At the r2SCAN+rVV10 level, Mg substituting for In (3-fold site) in In3Se4 [R-3m] (1 in 12) shows an a-axis lattice constant of 3.993 angstrom, a c-axis length of 38.15 angstrom, an average nearest-neighbor distance at the 3-coordinate dopant site of 2.597 angstrom and a per-atom volume change ΔV/V0 of -0.461 %.